Task: estimate the r²SCAN result for InN2Sc3 (No. 194).
Answer: total magnetic moment per atom 0.00 μB/atom

Q: What does r²SCAN+rVV10 give for Ag2CdGeTeSe3 (Cm)?
A: The total magnetic moment per atom is 0.00 μB/atom.

Task: estimate the r²SCAN result for InMn2N (No. 129).
Answer: total magnetic moment per atom 0.00 μB/atom

Task: estimate the r²SCAN result for C2GaHf4 (No. 63).
Answer: total magnetic moment per atom 0.00 μB/atom

Task: estimate the GGA-PBEsol result for Li4Mn3Si2 (Pm) (remark: the magnetic order is undecided).
Answer: total magnetic moment per atom 0.00 μB/atom

Q: What does r²SCAN give for C2Sb2Ti3 (No. 166)?
A: The total magnetic moment per atom is 0.00 μB/atom.

Task: estimate the r²SCAN+rVV10 result for Cs2NaTaTe4 (No. 15).
Answer: total magnetic moment per atom 0.00 μB/atom

Q: What does r²SCAN give for AlOs3Sc2 (No. 194)?
A: The total magnetic moment per atom is 0.00 μB/atom.

Q: What does r²SCAN give for Ni12TaTi3 (No. 229)?
A: The total magnetic moment per atom is 0.00 μB/atom.

Q: What does r²SCAN+rVV10 give for B2Ba2MgO6 (No. 166)?
A: The total magnetic moment per atom is 0.00 μB/atom.

Task: estimate the r²SCAN+rVV10 result for AlAsBe7Te7 (No. 25).
Answer: total magnetic moment per atom 0.00 μB/atom

Q: What does r²SCAN give for GaO4Zn3 (No. 121)?
A: The total magnetic moment per atom is 0.00 μB/atom.

Q: What does r²SCAN give for O9Sr8 (No. 166)?
A: The total magnetic moment per atom is 0.00 μB/atom.

Task: estimate the r²SCAN+rVV10 result for CsGe4BSe10 (I-4).
Answer: total magnetic moment per atom 0.00 μB/atom

Q: What does r²SCAN+U give for GdMg3Mo6O15N (P3m1) (remark: the magnetic order is undecided)?
A: The total magnetic moment per atom is 0.00 μB/atom.

Task: estimate the r²SCAN result for Yb6Nb13C18 (R-3m).
Answer: total magnetic moment per atom 0.00 μB/atom

Q: What does r²SCAN give for AlFeGa2Ir2 (No. 129) (remark: the magnetic order is undecided)?
A: The total magnetic moment per atom is 0.44 μB/atom.

Q: What does r²SCAN give for BeIn2O6Si (No. 5)?
A: The total magnetic moment per atom is 0.00 μB/atom.

Q: What does r²SCAN+rVV10 give for PtTe (No. 131)?
A: The total magnetic moment per atom is 0.00 μB/atom.

Q: What does r²SCAN+rVV10 give for CsScTe4 (No. 12)?
A: The total magnetic moment per atom is 0.00 μB/atom.

Q: What does r²SCAN give for Cu2Ge2Th (No. 139)?
A: The total magnetic moment per atom is 0.00 μB/atom.

Task: estimate the r²SCAN result for F6HfTi (No. 225).
Answer: total magnetic moment per atom 0.00 μB/atom

Q: What does r²SCAN give for Ni2PrSb2 (No. 129) (remark: 4f moments left out)?
A: The total magnetic moment per atom is 0.00 μB/atom.

Q: What does HSE give for Ge3Si3N8 (P-6)?
A: The total magnetic moment per atom is 0.00 μB/atom.

Q: What does r²SCAN give for Fe3AlTe2 (P63/mmc) (remark: the magnetic order is undecided)?
A: The total magnetic moment per atom is 1.23 μB/atom.

Task: estimate the r²SCANh result for Ag8CdGa6Mg16PbS32 (No. 16).
Answer: total magnetic moment per atom 0.00 μB/atom

Q: What does r²SCAN give for KAg3Zn2Cl8 (P21/m)?
A: The total magnetic moment per atom is 0.00 μB/atom.

Task: estimate the r²SCAN result for CaOs2Si2 (No. 139).
Answer: total magnetic moment per atom 0.00 μB/atom

Q: What does r²SCAN give for Al7PdPtTi (No. 107)?
A: The total magnetic moment per atom is 0.00 μB/atom.

Task: estimate the r²SCAN result for BiOTe2 (No. 5).
Answer: total magnetic moment per atom 0.00 μB/atom

Q: What does HSE give for F11NTa2Zn2 (No. 65)?
A: The total magnetic moment per atom is 0.00 μB/atom.

Q: What does r²SCAN+rVV10 give for hexagonal Y2O2S (P-3m1)?
A: The total magnetic moment per atom is 0.00 μB/atom.